Computed values

HSE06 ΔSCF on r²SCAN+rVV10 geometries run on fluorinated monoclinic HfO2(-111), with 18.3 F per nm², surface F atom (bonded to Hf; 0.5 Å below the adsorbate-free surface's top heavy atom) beside intact adsorbed BF3, coverage 0.76 per nm² (remark: its lab check passed, but had no case like this; the surface is metastable, as it has a lower form; a bond of the surface opens) finished: F 1s core ionization energy (relative to the vacuum level of the surface with no adsorbate, calibrated using one experimental peak) = 691.14 eV
r²SCAN on HSE06 geometries run on low quartz (silicon dioxide), substitutional carbon on the oxygen site neighboring potassium at an interstitial site, charge 0, spin 1/2, about C1 symmetry, nucleus: C with 3 Si at 1.82 to 1.84 Å, part of the defect and with the most spin (remark: in a test radical the isotropic part was over 25% off the all-electron value) finished: isotropic ¹³C hyperfine coupling constant = 117 MHz, ¹³C anisotropic hyperfine parameter b (A∥ = a + 2b) = 69.4 MHz